With DFT-r2SCAN, we obtain for rhombohedral MgBa3C4N8 (R-3m) (remark: doubtful: the cell and its end members may not have kept one structure) an energy of mixing from MgCN2 and BaCN2 in the R-3m structure of 79.37 meV/atom.